Simulation summary

chalcopyrite GaAlN2, (100)-plane biaxial strain: +0.8% by r²SCAN => calculated direct gap E_g,dir 3.361 eV
AlIn3P2AsSb [P1, no. 1] by HSE06 => calculated direct gap E_g,dir 1.201 eV